DFT results

We ran DFT-PBEsol on neutral Ru_{Hf} (site 2 of 3) in Hf5ZrRu6 (space group Cmmm) (36-atom cell) and found that its density of states within about 0.4 eV of the Fermi energy is 0.439 states/eV per atom.
We ran DFT-r2SCAN on neutral Fe_{Ga} in Sc3FeGa3Sn2 (space group P-62m) (27-atom cell) (remark: doubtful) and found that its density of states within about 0.4 eV of the Fermi energy is 0.432 states/eV per atom, its spin polarization P close to the Fermi level is -3.34 %, its net spin magnetisation per cell is 4.087 μB and its largest local spin magnetic moment μ_spin is 2.927 μB.
When a neutral Ag vacancy (site 2 of 3) in Sc6IrAg5 (space group Immm) (24-atom cell) is calculated with DFT (LDA), the density of states within about 0.4 eV of the Fermi energy is 0.916 states/eV per atom.
When In substituting for Sn in Ta2Fe3Sn (space group P63/mmc) (1 in 6) is calculated with r2SCAN+rVV10, the density of states within about 0.4 eV of the Fermi energy is 0.771 states/eV per atom, the spin polarization P close to the Fermi level is 41.99 %, the net spin magnetisation per cell is 37.76 μB and the largest local spin magnetic moment μ_spin is 2.351 μB.
When Al_{Ag} in α′-Ag3In (space group Pm-3m) (1 in 24) is calculated with DFT-r2SCAN, the density of states within about 0.4 eV of the Fermi energy is 0.282 states/eV per atom.
We ran AM05 on Zr3AlC2 MAX phase and found that its density of states within about 0.4 eV of the Fermi energy is 0.311 states/eV per atom.
We ran DFT (LDA) on In_{Mg} (14-fold site) in Ba4Mg3Ag (space group P4/mmm) (1 in 12) and found that its density of states within about 0.4 eV of the Fermi energy is 0.875 states/eV per atom.
When a neutral Ca-on-Sr antisite in SrCa2LaIr (space group P4/mmm) (30-atom cell) is calculated with DFT-PBEsol, the density of states within about 0.4 eV of the Fermi energy is 0.738 states/eV per atom.
We ran r2SCAN+SOC on Ta6SbAs8P3 (space group P1) (close pair) and found that its density of states within about 0.4 eV of the Fermi energy is 0.132 states/eV per atom.
We ran DFT-r2SCAN on neutral Zn_{Mn} in MnAuZn2 (space group I-4m2) (32-atom cell) and found that its density of states within about 0.4 eV of the Fermi energy is 0.335 states/eV per atom, its spin polarization P close to the Fermi level is -21.45 %, its net spin magnetisation per cell is 27.95 μB and its largest local spin magnetic moment μ_spin is 4.107 μB.
We ran optB88-vdW on IrGe4 (space group P3121) and found that its density of states within about 0.4 eV of the Fermi energy is 0.247 states/eV per atom.
When Sn_{In} (site 1 of 2) in FeRh4ZnIn2 (space group P4/mmm) (12.5% Sn) is calculated with DFT-PBEsol, the density of states within about 0.4 eV of the Fermi energy is 0.544 states/eV per atom, the spin polarization P close to the Fermi level is -52.63 %, the net spin magnetisation per cell is 17.32 μB and the largest local spin magnetic moment μ_spin is 3.288 μB.
We ran DFT-PBEsol on Ca5In2 (space group C2/c) and found that its density of states within about 0.4 eV of the Fermi energy is 0.680 states/eV per atom.
We ran HSEsol on La5Pb3S (space group P63/mcm) and found that its density of states within about 0.4 eV of the Fermi energy is 0.497 states/eV per atom.
When W_{Ta} in TiTa2Ru6Al3 (space group P-3m1) (25% W) is calculated with DFT-r2SCAN, the density of states within about 0.4 eV of the Fermi energy is 0.334 states/eV per atom.
We ran DFT-HSE06 on neutral V_{Nb} (next to 2 Ge and 12 Nb) in Nb8Ge (space group Fmmm) (36-atom cell) and found that its density of states within about 0.4 eV of the Fermi energy is 0.741 states/eV per atom.
When MnFeAl (space group P4/nmm) is calculated with DFT-r2SCAN (remark: doubtful: it relaxed to a cell whose proportions differ from the given one's by over 8%), the density of states within about 0.4 eV of the Fermi energy is 0.677 states/eV per atom, the spin polarization P close to the Fermi level is 5.65 % and the largest local spin magnetic moment μ_spin is 2.597 μB.
When As substituting for Ge in Hf3GeCN (space group P-3m1) (1 in 6) is calculated with TM, the density of states within about 0.4 eV of the Fermi energy is 0.337 states/eV per atom.
When neutral V_{Cu} (next to 10 Cu and 2 Rh) in RhCu7 (space group Fm-3m) (32-atom cell) is calculated with DFT (LDA), the density of states within about 0.4 eV of the Fermi energy is 0.505 states/eV per atom.
We ran DFT-r2SCAN on AmBi (space group R-3m) and found that its density of states within about 0.4 eV of the Fermi energy is 1.852 states/eV per atom and its largest local spin magnetic moment μ_spin is 6.575 μB.
When P substituting for Se in Y6Te3Se2 (space group C2/m) (1 in 6) is calculated with DFT-PBEsol, the density of states within about 0.4 eV of the Fermi energy is 0.606 states/eV per atom.
We ran DFT-r2SCAN on Bi substituting for Sc in Sc2SbSe (space group R-3m) (1 in 14) and found that its density of states within about 0.4 eV of the Fermi energy is 0.493 states/eV per atom.
When Ta_{Y} (16-fold site) in YNi3 (space group C2/m) (1 in 9) is calculated with DFT-HSE06 (remark: doubtful: the cells may be in different spin or electronic states, so their differences needn't come from the stated change), the density of states within about 0.4 eV of the Fermi energy is 0.379 states/eV per atom, the spin polarization P close to the Fermi level is -5.45 %, the net spin magnetisation per cell is 8.201 μB and the largest local spin magnetic moment μ_spin is 0.838 μB.
When Pb_{Nb} (12-fold site) in Nb3B2 (space group P4/mbm) (16.7% Pb) is calculated with DFT-HSE06, the density of states within about 0.4 eV of the Fermi energy is 0.395 states/eV per atom.
When CoNiIn12 (space group I4/mmm) is calculated with BEEF-vdW, the density of states within about 0.4 eV of the Fermi energy is 0.554 states/eV per atom.
When Be substituting for Fe (12-fold site) in Fe5Al8 (space group I-43m) (1 in 10) is calculated with SCAN, the density of states within about 0.4 eV of the Fermi energy is 0.410 states/eV per atom, the spin polarization P close to the Fermi level is -25.79 %, the net spin magnetisation per cell is 15.12 μB and the largest local spin magnetic moment μ_spin is 2.266 μB.
We ran TASK on Cd_{Ag} (next to 6 Ag, 3 Co and 3 Ni) in Co5Ni3Ag2 (space group P3m1) (12.5% Cd) and found that its density of states within about 0.4 eV of the Fermi energy is 0.791 states/eV per atom, its spin polarization P close to the Fermi level is -65.66 %, its net spin magnetisation per cell is 43.89 μB and its largest local spin magnetic moment μ_spin is 1.937 μB.
When Si_{Al} in Y3AlN (space group Pm-3m) (1 in 8) is calculated with optB88-vdW, the density of states within about 0.4 eV of the Fermi energy is 0.415 states/eV per atom.
We ran r2SCAN+SOC on Ir2Ga (space group P2/m) and found that its density of states within about 0.4 eV of the Fermi energy is 0.547 states/eV per atom.
When Ni substituting for Au in Mg2AuSn (space group P4/mmm) (1 in 8) is calculated with r2SCAN+rVV10 (remark: doubtful), the density of states within about 0.4 eV of the Fermi energy is 0.308 states/eV per atom.
When SrAuIn3 (space group Fmm2) is calculated with DFT-r2SCAN, the density of states within about 0.4 eV of the Fermi energy is 0.377 states/eV per atom.
When Ni5PbAs (space group P4/mmm) is calculated with r2SCAN+rVV10, the density of states within about 0.4 eV of the Fermi energy is 0.534 states/eV per atom.